Simulation summary

Task: estimate the r2SCAN result for W76Zn24 glass (remark: a learned potential made the glass; some cells are partly ordered; this method failed its lab check).
Answer: total thermal conductivity (100 K) 1.93 W/(m K), total thermal conductivity (150 K) 2.71 W/(m K), total thermal conductivity (200 K) 3.45 W/(m K), total thermal conductivity (250 K) 4.18 W/(m K), total thermal conductivity (400 K) 6.37 W/(m K) and total thermal conductivity (500 K) 7.86 W/(m K)

Q: What does r2SCAN give for Ni69Si19Mg12 glass (remark: a learned potential made the glass; this method failed its lab check)?
A: The total thermal conductivity (600 K) is 14.8 W/(m K).

Q: What does r2SCAN give for Mo62B38 glass (remark: a learned potential made the glass; this method failed its lab check)?
A: The total thermal conductivity (600 K) is 10.9 W/(m K).

Task: estimate the r2SCAN result for Zr78Nb22 glass (remark: a learned potential made the glass; this method failed its lab check).
Answer: total thermal conductivity (600 K) 11.7 W/(m K)

Q: What does r2SCAN give for amorphous Ta51Ti49 (remark: a learned potential made the glass; some cells are partly ordered; this method failed its lab check)?
A: The total thermal conductivity (600 K) is 10.6 W/(m K).

Task: estimate the r2SCAN result for amorphous Zr58N34Pd8 (remark: a learned potential made the glass; some cells are partly ordered; this method failed its lab check).
Answer: total thermal conductivity (600 K) 6.30 W/(m K)

Task: estimate the r2SCAN result for amorphous Zr50Mo38N12 (remark: a learned potential made the glass; some cells are partly ordered; this method failed its lab check).
Answer: total thermal conductivity (600 K) 10.1 W/(m K)

Task: estimate the r2SCAN result for amorphous Cu75La25 (remark: a learned potential made the glass; this method failed its lab check).
Answer: total thermal conductivity (100 K) 2.24 W/(m K), total thermal conductivity (150 K) 3.19 W/(m K), total thermal conductivity (200 K) 4.10 W/(m K), total thermal conductivity (250 K) 5.00 W/(m K), total thermal conductivity (400 K) 7.70 W/(m K) and total thermal conductivity (500 K) 9.52 W/(m K)

Task: estimate the r2SCAN result for Zr69Ca19B7P5 glass (remark: a learned potential made the glass; the alloy has partly unmixed; this method failed its lab check).
Answer: total thermal conductivity (600 K) 7.66 W/(m K)

Q: What does r2SCAN give for Ti63W23B14 glass (remark: a learned potential made the glass; some cells are partly ordered; this method failed its lab check)?
A: The total thermal conductivity (100 K) is 1.80 W/(m K), the total thermal conductivity (150 K) is 2.58 W/(m K), the total thermal conductivity (200 K) is 3.32 W/(m K), the total thermal conductivity (250 K) is 4.04 W/(m K), the total thermal conductivity (400 K) is 6.18 W/(m K) and the total thermal conductivity (500 K) is 7.62 W/(m K).

Q: What does r2SCAN give for B30Zr70 glass (remark: a learned potential made the glass; this method failed its lab check)?
A: The total thermal conductivity (100 K) is 1.77 W/(m K), the total thermal conductivity (150 K) is 2.49 W/(m K), the total thermal conductivity (200 K) is 3.19 W/(m K), the total thermal conductivity (250 K) is 3.87 W/(m K), the total thermal conductivity (400 K) is 5.91 W/(m K) and the total thermal conductivity (500 K) is 7.28 W/(m K).

Task: estimate the r2SCAN result for B30Ni70 glass (remark: a learned potential made the glass; this method failed its lab check).
Answer: total thermal conductivity (100 K) 2.80 W/(m K), total thermal conductivity (150 K) 4.09 W/(m K), total thermal conductivity (200 K) 5.29 W/(m K), total thermal conductivity (250 K) 6.46 W/(m K), total thermal conductivity (400 K) 9.86 W/(m K) and total thermal conductivity (500 K) 12.1 W/(m K)